Calculated properties

Sr₂CrN₃ in P1̄, no. 2, (0 0 1) surface, N-terminated, with Sr beneath | r2SCAN | vertical relaxation of surface nitrogen (negative towards the centre of the slab): -0.07 angstrom
L10 NiCu in P4/mmm, no. 123, Mg in dilute solid solution | r2SCAN (remark: it replaces Ni; with a chemical potential of 0.0 eV for the replaced atom) | ΔH_sol (elemental solute reference): -0.36 eV
Sn2Nb2O7 in C2/m, (001) surface, ending in half a plane of Sn over O | r2SCAN | vertical relaxation of surface tin (negative towards the centre of the slab): -0.30 angstrom
AgBSe₂ in I4̄2d, no. 122, Se_B center | r²SCAN with HSE06 band edges (remark: further charges may be stable) | acceptor level (0/-) above Ev: 0.85 eV | acceptor level (0/-) below Ec: 1.77 eV | double acceptor level (-/2-) above Ev: 1.64 eV | double acceptor level (-/2-) below Ec: 0.98 eV | triple acceptor level (2-/3-) above Ev: 2.01 eV | triple acceptor level (2-/3-) below Ec: 0.61 eV
BeGaI₃ in Ama2, no. 40 | r²SCAN+rVV10 | shortest Be–I distance: 2.35 angstrom | shortest Ga–I distance: 3.14 angstrom
Y0.65Sc0.35VO4 in I41/a, random alloy | HSE06 | conduction band edge near k = (0.55, 0.38, 0) relative to the VBM: 4.33 eV | conduction band edge near k = (0.01, 0.27, 1) relative to the VBM: 4.45 eV
BaAl2Te4 in P4/nbm, interstitial Ba, in the growth that favours it most | r²SCAN+rVV10 with HSE06 band edges (remark: further charges may be stable) | formation energy (charge +2, Fermi level at VBM): -1.73 eV
As2Se3 in P-3m1, (10-11) surface, ending in As over 3 Se, from the bulk band edges | r²SCAN+rVV10 | E_vac − E_CBM: 4.40 eV
Zn₂OS in I4̄2d, no. 122, vanadium at the zinc position | r²SCAN with HSE06 band edges | free-to-bound emission linewidth at 300 K (electron capture in charge state +2): 0.53 eV
UMoC₂ in Pnma, no. 62, (0 0 1) surface, C-terminated, with U beneath | r2SCAN | on-site magnetic moment μ of the outermost U atoms: 1.17 μ_B
Pd₂US₄ in I4₁/a, no. 88, (1 0 1) surface, S-terminated, with 3 Pd beneath, from the bulk band edges | r2SCAN | ionisation energy: 5.48 eV
chalcopyrite InGaP2 in I-42d, P vacancy | r²SCAN with HSE06 band edges | PL band width W(300 K) for hole capture by the 0 state: 0.35 eV